DFT results

bare molybdenum(110), tricarbonyl(trimethylenemethane)ruthenium adsorbed on a full inhibitor layer of pyridine (bound by pyridine → C5H4N* + ½ H2; 4.6 per nm²), less one molecule per cell,, 1.54 nm² cell
functional: r2SCAN+rVV10
shortest C(molecule)–C(inhibitor) distance: 3.06 Å
z-position of the precursor Ru relative to the top heavy atom of the undisturbed layer: 3.0 Å
net Bader charge on the adsorbed molecule: -0.03 e